Relaxed structures from a DFT study of an ordered monolayer of the phosphonic acid C11H25O3P (R-PO(OH)2 → RPO3H* + ½ H2, R = undecyl) on bare Au(111)

They can include metastable forms, forms that only their symmetry keeps from distorting, and reference structures, such as a clean host or a free molecule. Many lattices were held, and may come from another functional. Learned potentials proposed many of the starting structures, and made any amorphous part.

A slab (12 Au, 11 C, 24 H, 3 O and 1 P atoms), relaxed in rev-vdW-DF2 with the first 6 atoms held:
51
Lattice="0 5.0219 0 -4.3491 -2.5109 0 0 0 42" pbc="T T F"
Au -1.45 -0.837 1
Au -2.899 1.674 1
Au 0 1.674 1
Au -2.899 -1.674 3.367
Au -1.45 0.837 3.367
Au 0 3.348 3.367
Au -0.01 0.011 5.749
Au -2.908 -0.014 5.765
Au -1.443 2.518 5.756
Au -1.472 -0.846 8.105
Au -2.917 1.686 8.1
Au -0.009 1.681 8.156
O -1.204 4.247 10.295
O -0.19 1.624 10.491
H -3.4 0.509 10.836
O -2.683 1.209 10.914
P -1.19 0.584 10.994
C -0.863 0.249 12.74
H -1.993 3.428 12.66
H -4.188 2.348 12.766
C -1.865 -0.739 13.349
H -0.849 1.206 13.29
H -2.859 -0.256 13.426
H -0.438 3.29 14.632
H -2.595 1.963 14.67
C -1.426 3.783 14.725
H -1.267 -0.38 15.405
C -2.415 2.808 15.362
H -3.397 -1.714 15.485
H -0.966 1.766 16.583
H -3.114 0.447 16.662
C -1.946 2.267 16.711
C -2.93 1.292 17.352
H -1.76 3.111 17.402
H -3.91 1.793 17.48
H -1.483 0.244 18.573
H -3.631 -1.064 18.663
C -2.458 0.752 18.701
C -3.451 -0.212 19.347
H -2.267 1.599 19.388
H -0.081 2.805 19.458
H -2.027 3.766 20.604
C -3.003 -0.741 20.709
H -4.185 2.472 20.665
C -4.013 -1.694 21.344
H -2.823 0.11 21.393
H -0.639 1.332 21.432
H -2.616 2.28 22.654
C -3.578 2.817 22.716
H -4.321 2.124 23.145
H -3.445 -1.37 23.425

A slab (12 Au, 11 C, 24 H, 3 O and 1 P atoms), relaxed in rev-vdW-DF2 with the first 6 atoms held:
51
Lattice="0 5.0219 0 -4.3491 -2.5109 0 0 0 42" pbc="T T F"
Au -1.45 -0.837 1
Au -2.899 1.674 1
Au 0 1.674 1
Au -2.899 -1.674 3.367
Au -1.45 0.837 3.367
Au 0 3.348 3.367
Au -1.469 2.521 5.749
Au -2.897 0.021 5.763
Au -0.008 -0.001 5.756
Au -1.461 -0.797 8.104
Au -0.03 1.702 8.1
Au -2.918 1.696 8.156
O -1.402 3.97 10.294
O -2.981 1.901 10.489
H -3.611 0.22 10.83
O -3.86 -0.752 10.904
P -2.577 3.286 10.991
H -1.109 0.055 12.678
C -2.127 3.171 12.74
H -1.251 2.5 12.764
H -2.946 2.666 13.284
C -1.788 -0.491 13.359
H -2.706 0.123 13.433
C -1.144 -0.623 14.74
H -0.161 1.306 14.711
H -0.217 3.798 14.651
C -0.812 0.72 15.389
H -1.81 3.822 15.411
H -1.742 1.314 15.499
H -3.548 2.503 16.632
H -3.506 0.002 16.728
C -0.131 0.581 16.75
C -4.148 -0.592 17.407
H -0.776 -0.012 17.427
H -0.73 2.508 17.53
H -2.523 -1.318 18.638
H -2.495 1.204 18.747
C -3.456 -0.735 18.762
H -4.096 -1.334 19.439
C -3.136 0.604 19.423
H -4.073 1.184 19.537
H -1.515 -0.097 20.682
C -2.456 0.479 20.787
H -1.509 2.42 20.751
C -2.155 1.831 21.43
H -3.099 -0.114 21.465
H -3.097 2.403 21.519
H -0.541 1.162 22.738
C -1.491 1.718 22.801
H -1.271 2.711 23.226
H -2.141 1.183 23.513

A slab (12 Au, 11 C, 24 H, 3 O and 1 P atoms), relaxed in rev-vdW-DF2 with the first 6 atoms held:
51
Lattice="0 5.0219 0 -4.3491 -2.5109 0 0 0 42" pbc="T T F"
Au -1.45 -0.837 1
Au -2.899 1.674 1
Au 0 1.674 1
Au -2.899 -1.674 3.367
Au -1.45 0.837 3.367
Au 0 3.348 3.367
Au -0.017 0.001 5.749
Au -2.906 -0.015 5.757
Au -1.443 2.52 5.767
Au -1.483 -0.857 8.137
Au -2.914 1.666 8.092
Au -0.026 1.671 8.126
O -4.277 -1.036 10.401
O -1.497 -0.614 10.374
H -3.609 0.668 10.777
O -3.357 1.636 10.857
P -0.295 0.105 10.977
C -0.602 0.359 12.743
H -1.562 0.906 12.778
H -3.626 -0.449 12.867
H -0.765 4.395 13.213
C -3.859 -1.351 13.46
H -2.922 3.082 13.497
H -0.901 2.107 14.812
C -4.275 -0.928 14.869
H -3.071 0.864 14.892
C -3.259 -0.011 15.546
H -0.102 0.688 15.498
H -2.286 -0.535 15.633
H -0.333 3.497 16.832
C -3.701 0.479 16.924
H -2.528 2.294 16.905
H -3.874 -0.39 17.589
C -2.703 1.432 17.578
H -1.722 0.925 17.677
H -4.131 2.45 18.845
C -3.152 1.942 18.947
H -1.978 3.757 18.918
H -3.33 1.081 19.62
C -2.151 2.897 19.594
H -1.171 2.389 19.689
H -3.559 -1.09 20.877
H -1.391 0.189 20.928
C -2.585 3.411 20.967
C -1.564 -0.669 21.604
H -2.763 2.553 21.644
H -0.593 3.83 21.681
H -2.942 0.384 22.929
C -1.985 -0.163 22.982
H -1.233 0.518 23.411
H -2.123 -0.999 23.687

A slab (12 Au, 11 C, 24 H, 3 O and 1 P atoms), relaxed in rev-vdW-DF2 with the first 6 atoms held:
51
Lattice="0 5.0219 0 -4.3491 -2.5109 0 0 0 42" pbc="T T F"
Au -1.45 -0.837 1
Au -2.899 1.674 1
Au 0 1.674 1
Au -2.899 -1.674 3.367
Au -1.45 0.837 3.367
Au 0 3.348 3.367
Au -2.917 0.005 5.766
Au -4.339 2.511 5.757
Au -1.453 2.498 5.752
Au -2.924 1.674 8.135
Au -0.004 1.674 8.13
Au -1.453 4.17 8.094
O -0.136 1.504 10.413
O -2.73 1.819 10.367
H -2.68 -0.731 10.786
O -1.715 -0.465 10.869
P -1.51 1.14 10.981
C -1.465 1.541 12.746
H -1.48 2.645 12.779
H -3.677 -1.251 12.896
H -2.404 1.184 13.207
H -0.264 -0.101 13.517
C -0.231 1.005 13.478
H -0.135 2.686 14.83
H -2.289 -1.066 14.936
C -0.095 1.58 14.889
H -0.962 1.279 15.509
C -3.146 -1.342 15.582
H -3.108 2.576 15.675
H -3.013 0.397 16.861
C -2.96 -0.705 16.959
H -0.801 4.21 16.958
H -3.804 -0.989 17.617
C -1.64 3.936 17.627
H -1.589 2.835 17.736
H -1.476 0.671 18.88
C -1.432 -0.43 18.992
H -3.623 1.954 18.976
H -2.272 -0.697 19.661
C -0.111 4.202 19.651
H -0.071 3.1 19.759
H -4.255 -1.581 20.913
H -2.075 2.18 20.984
C -4.23 2.338 21.017
C -2.91 1.919 21.662
H -0.717 4.59 21.695
H -2.89 0.816 21.752
H -2.672 -1.371 22.969
C -2.677 2.549 23.033
H -1.714 2.234 23.466
H -3.472 2.264 23.741

A slab (28 Au, 22 C, 48 H, 6 O and 2 P atoms), relaxed in rev-vdW-DF2 with the first 14 atoms held:
106
Lattice="-2.8994 10.0437 0 -4.3491 -2.5109 0 0 0 42" pbc="T T F"
Au -4.349 -0.837 1
Au -1.45 -0.837 1
Au -2.899 1.674 1
Au -4.349 4.185 1
Au -1.45 4.185 1
Au -5.799 6.696 1
Au -2.899 6.696 1
Au -2.899 -1.674 3.367
Au -4.349 0.837 3.367
Au -1.45 0.837 3.367
Au -5.799 3.348 3.367
Au -2.899 3.348 3.367
Au -4.349 5.859 3.367
Au -2.899 8.37 3.367
Au -4.346 -2.478 5.71
Au -2.905 0.045 5.716
Au -4.334 7.551 5.731
Au -4.345 2.561 5.807
Au -1.465 2.568 5.769
Au -5.781 5.038 5.782
Au -2.88 5.059 5.82
Au -4.309 -0.801 8.089
Au -1.428 -0.759 8.096
Au -2.832 1.755 8.117
Au -5.814 6.819 8.113
Au -4.371 4.303 8.196
Au -1.432 4.274 8.182
Au -2.919 6.826 8.173
O -3.012 0.861 10.168
O -1.195 3.975 10.352
O -4.195 4.571 10.513
O -3.417 7.058 10.54
H -6.552 5.724 10.842
O -5.869 6.469 10.855
P -4.213 1.207 11.078
P -4.348 5.981 11.102
H -3.902 3.315 11.44
H -0.581 1.558 11.612
H -2.386 -0.881 12.03
O -3.854 2.458 11.992
C -4.425 -0.177 12.217
H -1.971 5.928 12.726
C -3.13 -0.725 12.833
C -4.137 5.901 12.894
H -0.795 2.653 12.991
H -2.641 4.341 13.085
H -3.355 -1.728 13.241
H -4.935 5.254 13.305
C -2.747 5.414 13.32
H -4.323 6.924 13.263
H -2.259 1.13 13.553
H -3.448 9.311 13.786
C -2.526 0.134 13.946
C -1.303 -0.535 14.575
H -4.692 2.955 14.594
H -3.287 0.315 14.73
C -2.491 5.649 14.81
H -2.537 6.736 15.019
H -4.499 8.516 14.967
H -5.488 1.487 15.165
H -4.673 -1.264 15.331
C -5.489 2.591 15.271
H -3.303 5.187 15.407
H -5.969 6.829 15.567
C -0.656 0.261 15.709
C -6.724 7.058 16.346
H -1.414 0.477 16.486
H -3.009 2.783 16.453
C -5.149 2.967 16.712
H -2.724 8.587 16.721
H -5.164 4.071 16.813
H -2.783 -1.25 17.124
H -3.785 1.335 17.107
C -3.787 2.442 17.165
H -1.588 5.099 17.392
H -4.149 6.799 17.364
C -6.056 7.818 17.493
C -4.908 7.038 18.135
H -3.914 -1.988 18.264
H -1.265 2.689 18.292
H -5.29 6.063 18.494
C -3.402 2.875 18.579
H -3.406 3.981 18.638
H -3.832 8.738 18.939
H -2.037 1.24 18.952
C -2.035 2.347 19.014
H -2.353 6.712 19.182
H -4.176 2.53 19.294
C -4.235 7.77 19.297
C -3.111 6.961 19.948
H -3.845 0.044 20.132
H -4.994 8.024 20.063
H -3.519 5.994 20.299
C -1.628 2.769 20.425
H -1.61 3.876 20.488
H -4.638 -1.401 20.771
C -4.616 -0.297 20.85
H -6.363 6.142 20.787
H -2.401 2.435 21.145
C -2.445 7.691 21.114
H -5.981 4.583 21.558
H -3.175 7.91 21.912
C -4.218 0.107 22.268
H -4.182 1.204 22.372
H -3.225 -0.288 22.54
H -4.945 -0.273 23.005

A slab (28 Au, 22 C, 48 H, 6 O and 2 P atoms), relaxed in rev-vdW-DF2 with the first 14 atoms held:
106
Lattice="-2.8994 10.0437 0 -4.3491 -2.5109 0 0 0 42" pbc="T T F"
Au -4.349 -0.837 1
Au -1.45 -0.837 1
Au -2.899 1.674 1
Au -4.349 4.185 1
Au -1.45 4.185 1
Au -5.799 6.696 1
Au -2.899 6.696 1
Au -2.899 -1.674 3.367
Au -4.349 0.837 3.367
Au -1.45 0.837 3.367
Au -5.799 3.348 3.367
Au -2.899 3.348 3.367
Au -4.349 5.859 3.367
Au -2.899 8.37 3.367
Au -4.35 -2.468 5.716
Au -5.783 5.041 5.735
Au -4.343 7.574 5.72
Au -2.91 0.058 5.767
Au -4.325 2.552 5.814
Au -1.449 2.563 5.804
Au -2.885 5.046 5.774
Au -1.408 -0.801 8.092
Au -4.279 -0.746 8.1
Au -5.763 6.767 8.093
Au -2.907 6.82 8.13
Au -2.889 1.772 8.195
Au -4.367 4.318 8.19
Au -1.476 4.311 8.164
O -4.528 -1.825 10.069
O -2.678 1.312 10.383
O -5.647 2.04 10.425
O -4.901 4.521 10.635
H -3.68 5.667 10.916
O -2.988 6.406 10.933
P -1.305 1.114 11.044
P -5.815 3.404 11.127
H -0.948 3.266 11.271
O -0.868 2.42 11.835
H -4.525 8.943 11.85
H -6.477 6.957 12.245
C -1.343 -0.149 12.334
H -3.501 2.601 12.487
C -5.589 3.081 12.891
C -2.863 9.799 13.003
H -2.141 0.111 13.052
H -1.748 4.631 13.081
H -3.994 -1.746 13.321
C -4.115 3 13.314
H -6.13 3.854 13.458
H -3.749 4.024 13.511
H -3.087 7.843 13.916
H -5.005 6.101 13.992
C -2.79 8.866 14.212
H -4.157 1.077 14.286
H -1.769 2.02 14.332
C -3.921 2.125 14.554
C -5.724 6.365 14.795
H -3.517 9.183 14.984
C -2.509 2.211 15.131
H -5.471 7.405 15.084
H -4.654 2.41 15.335
H -2.317 3.247 15.473
H -5.691 4.399 15.713
H -3.348 5.371 15.723
H -2.457 0.207 15.946
C -5.492 5.45 15.996
H -4.471 -1.342 16.095
C -2.275 1.245 16.291
C -4.068 5.574 16.541
H -6.218 5.689 16.796
H -3.887 6.626 16.841
C -0.874 1.346 16.889
H -3.027 1.429 17.084
H -0.7 2.381 17.24
H -3.907 3.601 17.417
H -1.616 4.655 17.452
C -3.762 4.654 17.721
H -3.72 9.38 17.695
H -5.731 7.812 17.837
C -0.634 0.372 18.042
C -2.346 4.838 18.266
H -4.494 4.839 18.531
C -3.579 -2.043 18.634
H -2.203 5.896 18.562
H -1.382 0.557 18.84
H -3.396 -1.006 18.976
H -4.221 1.426 19.163
H -2.153 2.875 19.161
H -6.406 5.995 19.447
C -2.014 3.933 19.453
H -4.086 6.973 19.604
C -6.237 7.035 19.792
C -4.942 1.619 19.981
H -4.802 2.681 20.259
H -2.735 4.121 20.271
C -4.838 7.148 20.396
H -6.993 7.215 20.583
H -4.677 8.186 20.743
H -4.73 -0.34 20.92
C -4.615 0.727 21.177
H -4.757 5.132 21.229
H -3.58 0.878 21.527
C -4.606 6.176 21.553
H -5.29 0.937 22.023
H -3.585 6.258 21.958
H -5.311 6.37 22.379

A slab (28 Au, 22 C, 48 H, 6 O and 2 P atoms), relaxed in rev-vdW-DF2 with the first 14 atoms held:
106
Lattice="-2.8994 10.0437 0 -4.3491 -2.5109 0 0 0 42" pbc="T T F"
Au -4.349 -0.837 1
Au -1.45 -0.837 1
Au -2.899 1.674 1
Au -4.349 4.185 1
Au -1.45 4.185 1
Au -5.799 6.696 1
Au -2.899 6.696 1
Au -2.899 -1.674 3.367
Au -4.349 0.837 3.367
Au -1.45 0.837 3.367
Au -5.799 3.348 3.367
Au -2.899 3.348 3.367
Au -4.349 5.859 3.367
Au -2.899 8.37 3.367
Au -4.355 -2.467 5.715
Au -5.787 5.042 5.736
Au -4.346 7.573 5.719
Au -2.915 0.06 5.766
Au -4.328 2.554 5.816
Au -1.453 2.565 5.805
Au -2.889 5.047 5.774
Au -1.418 -0.794 8.091
Au -4.29 -0.743 8.099
Au -5.773 6.774 8.094
Au -2.918 6.827 8.132
Au -2.902 1.778 8.197
Au -4.379 4.325 8.193
Au -1.489 4.32 8.165
O -4.52 -1.794 10.079
O -2.684 1.302 10.377
O -5.659 2.047 10.425
O -4.916 4.528 10.646
H -3.696 5.673 10.922
O -3.004 6.411 10.937
P -1.312 1.12 11.045
P -5.831 3.408 11.132
H -0.974 3.272 11.282
O -0.903 2.428 11.849
H -4.526 8.943 11.839
H -6.479 6.958 12.246
C -1.346 -0.15 12.328
H -3.523 2.595 12.498
C -5.611 3.078 12.895
H -2.146 0.104 13.046
C -2.868 9.797 13.002
H -1.773 4.628 13.079
H -4.001 -1.748 13.322
C -4.139 2.992 13.323
H -6.153 3.849 13.465
H -3.771 4.014 13.525
H -3.099 7.841 13.908
H -5.016 6.097 13.997
C -2.8 8.863 14.208
H -4.191 1.067 14.289
H -1.799 2.007 14.339
C -3.951 2.113 14.561
C -5.738 6.358 14.798
H -3.531 9.179 14.977
C -2.539 2.192 15.14
H -5.485 7.397 15.093
H -4.683 2.398 15.342
H -2.346 3.224 15.491
H -5.709 4.389 15.708
H -3.365 5.358 15.726
H -2.487 0.18 15.937
C -5.509 5.438 15.995
H -4.502 -1.377 16.097
C -2.306 1.215 16.291
C -4.087 5.557 16.545
H -6.236 5.675 16.796
C -0.905 1.313 16.89
H -3.904 6.606 16.852
H -3.059 1.392 17.085
H -0.728 2.348 17.241
H -3.936 3.576 17.406
H -1.638 4.613 17.45
C -3.784 4.627 17.718
H -3.751 9.346 17.695
H -5.765 7.782 17.838
C -0.667 0.339 18.043
C -2.367 4.795 18.265
H -4.515 4.809 18.529
C -3.612 -2.074 18.635
H -2.216 5.849 18.571
H -1.416 0.522 18.84
H -3.43 -1.037 18.976
H -2.2 2.821 19.141
H -4.253 1.33 19.168
C -2.048 3.876 19.443
H -6.43 5.964 19.449
H -4.115 6.965 19.596
C -6.266 7.005 19.793
C -4.977 1.537 19.98
H -4.82 2.596 20.259
H -2.77 4.064 20.261
C -4.865 7.125 20.393
H -7.019 7.181 20.586
H -4.711 8.161 20.748
H -4.819 -0.424 20.925
C -4.676 0.64 21.179
H -4.761 5.103 21.207
H -3.639 0.764 21.532
C -4.618 6.146 21.539
H -3.594 6.233 21.938
H -0.999 3.382 22.022
H -5.319 6.326 22.371

A slab (28 Au, 22 C, 48 H, 6 O and 2 P atoms), relaxed in rev-vdW-DF2 with the first 14 atoms held:
106
Lattice="-2.8994 10.0437 0 -4.3491 -2.5109 0 0 0 42" pbc="T T F"
Au -4.349 -0.837 1
Au -1.45 -0.837 1
Au -2.899 1.674 1
Au -4.349 4.185 1
Au -1.45 4.185 1
Au -5.799 6.696 1
Au -2.899 6.696 1
Au -2.899 -1.674 3.367
Au -4.349 0.837 3.367
Au -1.45 0.837 3.367
Au -5.799 3.348 3.367
Au -2.899 3.348 3.367
Au -4.349 5.859 3.367
Au -2.899 8.37 3.367
Au -5.781 5.065 5.742
Au -4.35 7.579 5.73
Au -2.902 0.047 5.76
Au -0.025 0.039 5.762
Au -4.348 2.581 5.759
Au -1.426 2.58 5.758
Au -2.884 5.057 5.793
Au -4.383 -0.687 8.104
Au -1.441 -0.725 8.124
Au -2.902 1.831 8.11
Au -5.778 6.787 8.099
Au -2.874 6.839 8.132
Au -1.44 4.346 8.2
Au -4.321 4.354 8.198
O -4.326 -1.291 10.225
O -4.615 8.815 10.244
O -5.076 1.965 10.495
O -4.459 4.498 10.583
P -3.033 -0.982 10.995
H -3.146 5.512 10.988
H -3.878 1.036 11.117
O -2.467 6.25 11.113
P -5.27 3.336 11.175
O -3.11 0.518 11.531
H -5.801 6.97 12.068
H -2.717 2.87 12.367
C -5.829 8.006 12.456
H -3.706 8.344 12.594
C -4.826 3.139 12.918
H -3.857 -1.924 13.044
H -5.216 2.149 13.204
C -3.319 3.224 13.224
C -4.572 8.314 13.278
H -3.051 4.283 13.384
H -5.39 3.887 13.5
H -1.763 -0.721 13.724
H -4.196 6.285 13.904
H -0.842 2.282 14.049
H -3.185 1.33 14.228
H -6.545 5.267 14.401
C -4.292 7.285 14.371
C -2.965 2.389 14.457
C -1.511 2.517 14.902
H -5.143 7.218 15.075
C -3.009 7.611 15.133
H -1.298 3.567 15.179
H -3.628 2.669 15.3
H -2.513 5.562 15.619
H -3.129 8.58 15.658
H -3.38 -0.949 15.763
H -1.344 0.557 15.804
H -4.812 4.442 16.024
C -1.169 1.612 16.087
C -2.582 6.541 16.135
C -4.086 -0.734 16.589
C -5.593 4.343 16.802
H -3.913 0.325 16.862
H -1.872 1.82 16.918
H -3.364 6.418 16.907
H -5.113 2.304 17.347
H -5.651 5.337 17.29
H -6.816 7.359 17.515
H -4.516 8.365 17.486
H -3.035 3.673 17.685
C -3.755 -1.624 17.788
C -5.16 3.3 17.831
C -5.227 8.599 18.302
H -2.159 -0.379 18.548
C -3.811 3.614 18.474
H -4.468 -1.414 18.607
H -5.932 3.215 18.618
H -3.85 4.622 18.93
H -3.383 1.582 19.088
H -2.775 7.636 19.138
H -1.26 2.92 19.305
H -5.097 6.676 19.291
C -3.382 2.598 19.532
C -4.894 7.74 19.522
C -3.444 7.887 19.981
C -2.003 2.886 20.123
H -3.241 8.947 20.218
H -4.134 2.572 20.345
H -5.575 8.003 20.356
H -2.001 3.897 20.57
H -1.564 0.843 20.75
H -3.281 5.951 20.974
C -1.573 1.862 21.172
C -3.099 7.018 21.188
H -6.39 4.615 21.477
H -4.911 -0.436 21.557
H -2.266 1.857 22.029
H -3.715 7.288 22.062

A slab (16 Au, 11 C, 24 H, 3 O and 1 P atoms), relaxed in rev-vdW-DF2 with the first 8 atoms held:
55
Lattice="-2.8994 5.0219 0 -4.3491 -2.5109 0 0 0 42" pbc="T T F"
Au -4.349 -0.837 1
Au -1.45 -0.837 1
Au -5.799 1.674 1
Au -2.899 1.674 1
Au -2.899 -1.674 3.367
Au -4.349 0.837 3.367
Au -1.45 0.837 3.367
Au -2.899 3.348 3.367
Au -4.345 -2.508 5.742
Au -4.345 2.496 5.738
Au -2.91 0.002 5.759
Au -1.452 2.484 5.782
Au -4.348 -0.887 8.136
Au -5.794 1.666 8.119
Au -4.339 4.167 8.096
Au -2.91 1.684 8.153
O -3.864 -0.839 10.329
O -3.113 1.672 10.47
P -3.949 0.512 11.045
H -1.818 2.787 10.961
O -5.48 0.996 11.104
H -1.288 0.295 12.093
H -4.825 3.705 12.422
C -3.372 0.268 12.739
C -1.934 -0.274 12.789
H -3.442 1.25 13.241
H -4.074 -0.409 13.255
H -6.522 2.288 13.603
H -2.812 3.223 14.055
C -1.36 -0.192 14.204
C -2.833 4.295 14.335
H -1.38 0.866 14.537
H -2.022 -0.734 14.907
H -4.536 1.92 15.199
H -5.182 0.344 15.666
C -6.627 1.955 15.749
C -5.207 1.421 15.925
H -3.748 -1.992 16.018
H -2.952 3.966 16.471
H -2.564 1.564 16.759
H -3.218 -0.007 17.226
C -4.648 1.612 17.336
C -3.228 1.068 17.494
H -4.661 2.69 17.591
H -5.318 1.121 18.068
H -4.921 -1.339 18.297
H -1.243 -0.396 18.75
C -2.648 1.239 18.898
C -1.232 0.674 19.032
H -2.642 2.314 19.168
H -3.311 0.744 19.633
C -0.65 0.824 20.437
H -3.965 -2.065 20.49
H -4.987 -0.63 20.75
H -1.25 0.268 21.176

A slab (16 Au, 11 C, 24 H, 3 O and 1 P atoms), relaxed in rev-vdW-DF2 with the first 8 atoms held:
55
Lattice="-2.8994 5.0219 0 -4.3491 -2.5109 0 0 0 42" pbc="T T F"
Au -4.349 -0.837 1
Au -1.45 -0.837 1
Au -5.799 1.674 1
Au -2.899 1.674 1
Au -2.899 -1.674 3.367
Au -4.349 0.837 3.367
Au -1.45 0.837 3.367
Au -2.899 3.348 3.367
Au -4.339 -2.501 5.74
Au -4.338 2.508 5.73
Au -2.906 0.004 5.763
Au -1.447 2.488 5.78
Au -5.761 1.682 8.104
Au -2.86 1.709 8.134
Au -4.308 4.184 8.102
Au -4.301 -0.865 8.154
O -3.367 1.665 10.321
O -4.111 -0.847 10.47
P -3.281 0.318 11.044
H -1.063 0.558 10.963
O -1.75 -0.161 11.114
H -5.948 0.535 12.076
H -5.315 2.149 12.401
C -3.868 0.568 12.732
C -5.306 1.108 12.772
H -3.801 -0.412 13.239
H -3.169 1.248 13.25
H -3.621 3.567 13.576
H -0.089 0.124 14.026
C -5.886 1.031 14.185
C -2.964 4.075 14.309
H -1.517 2.486 14.522
H -5.227 1.576 14.888
H -2.714 -1.1 15.175
H -2.078 0.484 15.626
C -3.523 3.906 15.722
C -2.046 -0.59 15.895
H -3.496 2.832 15.995
H -2.853 4.412 16.444
H -4.684 -0.733 16.726
H -4.036 0.841 17.192
C -2.601 -0.772 17.308
C -4.024 -0.234 17.462
H -5.481 3.174 17.573
H -1.933 -0.271 18.036
H -2.332 2.179 18.249
H -6.008 1.235 18.699
C -4.61 -0.402 18.863
C -1.676 2.678 18.986
H -4.619 -1.476 19.135
H -3.95 0.093 19.601
C -2.269 2.538 20.387
H -3.298 2.93 20.431
H -2.299 1.481 20.702
H -6.016 0.576 21.129

A slab (16 Au, 11 C, 24 H, 3 O and 1 P atoms), relaxed in rev-vdW-DF2 with the first 8 atoms held:
55
Lattice="-2.8994 5.0219 0 -4.3491 -2.5109 0 0 0 42" pbc="T T F"
Au -4.349 -0.837 1
Au -1.45 -0.837 1
Au -5.799 1.674 1
Au -2.899 1.674 1
Au -2.899 -1.674 3.367
Au -4.349 0.837 3.367
Au -1.45 0.837 3.367
Au -2.899 3.348 3.367
Au -4.349 2.516 5.737
Au -1.452 2.497 5.74
Au -2.906 -0.022 5.779
Au -0.01 0.007 5.756
Au -5.8 1.663 8.096
Au -2.908 1.675 8.12
Au -4.365 4.147 8.116
Au -4.375 -0.818 8.162
O -3.888 4.181 10.284
O -4.572 -0.855 10.519
H -3.291 0.26 10.962
P -1.076 0.488 11.044
O -2.603 0.984 11.091
H -6.125 1.468 11.987
C -0.57 0.11 12.736
H -5.683 3.004 12.741
C -6.362 2.138 12.834
H -1.255 -0.683 13.085
H -0.749 0.996 13.368
H -4.146 0.687 13.578
H -2.316 2.949 14.114
C -6.116 1.398 14.151
C -4.646 1.125 14.465
H -4.132 2.086 14.657
H -6.561 1.972 14.989
H -2.451 -0.419 15.202
H -4.955 -0.769 15.465
C -4.47 0.204 15.674
C -3.016 -0.039 16.076
H -2.546 0.926 16.347
H -5.019 0.631 16.537
H -3.712 3.478 16.8
H -6.198 3.023 16.949
C -2.864 -1.023 17.238
C -4.312 3.796 17.676
H -0.99 -0.255 17.999
H -3.464 -0.669 18.1
H -2.095 2.259 18.333
H -4.565 1.801 18.475
C -4.142 2.771 18.798
C -2.685 2.569 19.217
H -2.262 3.539 19.539
H -4.735 3.086 19.679
H -2.92 0.559 20.034
C -2.512 1.539 20.333
H -1.451 1.395 20.591
H -3.041 1.853 21.247

A slab (16 Au, 11 C, 24 H, 3 O and 1 P atoms), relaxed in rev-vdW-DF2 with the first 8 atoms held:
55
Lattice="-2.8994 5.0219 0 -4.3491 -2.5109 0 0 0 42" pbc="T T F"
Au -4.349 -0.837 1
Au -1.45 -0.837 1
Au -5.799 1.674 1
Au -2.899 1.674 1
Au -2.899 -1.674 3.367
Au -4.349 0.837 3.367
Au -1.45 0.837 3.367
Au -2.899 3.348 3.367
Au -0.01 0.011 5.738
Au -4.342 2.516 5.739
Au -2.919 0.014 5.78
Au -1.447 2.505 5.754
Au -1.449 -0.825 8.119
Au -5.804 1.695 8.094
Au -2.934 1.703 8.122
Au -4.34 -0.847 8.156
O -2.64 2.102 10.299
O -4.465 -1.056 10.528
H -2.891 -0.497 10.897
O -1.91 -0.269 10.97
P -1.56 1.298 11.029
H -5.457 0.257 12.847
C -1.668 1.818 12.766
H -2.734 2.07 12.912
H -6.508 2.751 13.034
H -1.681 -0.178 13.589
C -1.217 0.797 13.813
C -4.059 -1.907 13.978
H -3.588 -0.93 14.197
H -4.624 1.607 14.636
H -1.626 1.119 14.788
H -2.752 3.661 14.863
C -6.675 2.137 15.122
C -5.208 1.961 15.509
H -4.778 2.941 15.79
H -2.882 4.988 16.019
H -3.007 0.388 16.268
H -5.49 0.006 16.39
C -5.045 0.979 16.673
C -3.604 0.755 17.125
H -3.155 1.722 17.422
H -5.643 1.345 17.531
H -1.428 -0.792 17.858
H -3.926 -1.209 17.967
C -3.48 -0.245 18.276
C -2.039 -0.481 18.729
H -4.081 0.107 19.138
H -1.603 0.474 19.082
H -2.737 2.94 19.437
H -5.243 2.535 19.469
C -4.812 3.486 19.83
C -3.371 3.256 20.283
H -2.531 -1.232 20.696
H -2.934 4.178 20.698
H -3.306 2.476 21.058
